DFT results

With DFT-LDA, we obtain for a W(Mo) center in a sheet of MoCu₂Se₄ (1/4 substitution) an ionization potential of 5.44 eV.